Simulation summary

gallium zinc oxide (amorphous, 2 Ga per 1 Zn), O atom (bonded to 2 Ga and 1 Zn; 3.36 Å from the defect) at an O vacancy (charge +2; the missing O was bonded to 3 Ga; nearest metals Ga at 2.4 Å, Ga at 2.5 Å, Ga at 2.6 Å, Ga at 2.8 Å and Zn at 3.0 Å); LAK on r2SCAN geometries (remark: such values missed their lab check; a learned potential made the glass; includes a lasting rearrangement of the glass); ¹⁷O quadrupole coupling C_Q (eQV_zz/h) 4.81 MHz
amorphous In-Ga oxide (In:Ga = 1:1), O atom (bonded to 1 In and 2 Ga; 2.55 Å from the defect) at an O vacancy holding one H (charge -1; as H on metal; the missing O was bonded to 3 In and 1 Ga; nearest metals Ga at 1.7 Å, In at 1.8 Å, In at 2.5 Å, Ga at 3.6 Å and Ga at 3.7 Å); r2SCAN meta-GGA (remark: such values missed their lab check; a learned potential made the glass; metals trap two of the electrons, and in HSE06 such forms are almost never as stable as charge +1); ¹⁷O quadrupole coupling C_Q (eQV_zz/h) 4.52 MHz; EFG asymmetry parameter η 0.84